Calculated properties

Phosphorus incorporated on the silicon sublattice adjacent to phosphorus incorporated on the silicon sublattice (P_Si–P_Si) in β-silicon nitride (Cs-symmetric defect, net charge 0) was studied in RPBE at r2SCAN's lattice, where its bond length P-N (the shortest at the defect) equals 1.552 Å.

Within r2SCAN+rVV10, the band of the Si-H stretch of SiH bonded to three Si (3 modes per cell) at the reacting site after the step SiH2Cl2(g) → SiHCl2* + H* (at two neighbouring top atoms (bare Si and bare Si)) on otherwise H-covered Si(111) (1.2 nm² cell) (remark: the product may have lower forms) is found to have a harmonic wavenumber (intensity-weighted mean) of 2174 cm-1, an anharmonic wavenumber (Morse estimate) of 2096 cm-1 and a harmonic wavenumber with D in place of H of 1563 cm-1.